At the HSE06 with r2SCAN's spin-orbit shift level, WSSe on MoTe2 shows a calculated bandgap of the bottom layer of 1.37 eV and a calculated bandgap of the top layer of 1.90 eV.

At the HSE06 with r2SCAN's spin-orbit shift level, GeSe on WSi2N4 shows a calculated bandgap of the bottom layer of 2.73 eV and a calculated bandgap of the top layer of 1.82 eV.

According to HSE06 with r2SCAN's spin-orbit shift, ZrSe2 on Mo0.5W0.5Te2 (remark: unreliable, as it has next to no gap) has a calculated bandgap of the bottom layer of 1.29 eV and a calculated bandgap of the top layer of 1.08 eV.

According to HSE06 with r2SCAN's spin-orbit shift, the WSSe/PtTeSe vdW heterojunction has a calculated bandgap of the bottom layer of 1.13 eV and a calculated bandgap of the top layer of 1.90 eV.

According to HSE06 with r2SCAN's spin-orbit shift, ZrSSe on PtTeS has a calculated bandgap of the bottom layer of 1.23 eV and a calculated bandgap of the top layer of 1.38 eV.

According to HSE06 with r2SCAN's spin-orbit shift, MoSeS on WS2 has a calculated bandgap of the bottom layer of 2.04 eV and a calculated bandgap of the top layer of 1.94 eV.

At the HSE06 with r2SCAN's spin-orbit shift level, the GaSe/WSSe vdW heterojunction shows a calculated bandgap of the bottom layer of 1.90 eV and a calculated bandgap of the top layer of 2.98 eV.

At the HSE06 with r2SCAN's spin-orbit shift level, the BiTeCl/GaS vdW heterojunction shows a calculated bandgap of the bottom layer of 3.30 eV and a calculated bandgap of the top layer of 1.54 eV.

At the HSE06 with r2SCAN's spin-orbit shift level, CdI2 on PtTeSe shows a calculated bandgap of the bottom layer of 1.13 eV and a calculated bandgap of the top layer of 3.12 eV.

According to HSE06 with r2SCAN's spin-orbit shift, the PtSeS/MoSeTe vdW heterojunction has a calculated bandgap of the bottom layer of 1.59 eV and a calculated bandgap of the top layer of 2.11 eV.

According to HSE06 with r2SCAN's spin-orbit shift, MoTeS on MoTe2 has a calculated bandgap of the bottom layer of 1.37 eV and a calculated bandgap of the top layer of 1.49 eV.

According to HSE06 with r2SCAN's spin-orbit shift, the In2Se3-oct/CdPSe$_3$ vdW heterojunction has a calculated bandgap of the bottom layer of 2.37 eV and a calculated bandgap of the top layer of 1.50 eV.

According to HSE06 with r2SCAN's spin-orbit shift, the PtS$_2$/MoSSe vdW heterojunction has a calculated bandgap of the bottom layer of 1.94 eV and a calculated bandgap of the top layer of 2.62 eV.

At the HSE06 with r2SCAN's spin-orbit shift level, SnS2 on HfS3 shows a calculated bandgap of the bottom layer of 1.94 eV and a calculated bandgap of the top layer of 2.46 eV.

At the HSE06 with r2SCAN's spin-orbit shift level, the HfSeS/PtSeTe vdW heterojunction (remark: unreliable, as it has next to no gap) shows a calculated bandgap of the bottom layer of 1.13 eV and a calculated bandgap of the top layer of 1.41 eV.

At the HSE06 with r2SCAN's spin-orbit shift level, WTeS on PtSeS shows a calculated bandgap of the bottom layer of 2.11 eV and a calculated bandgap of the top layer of 1.65 eV.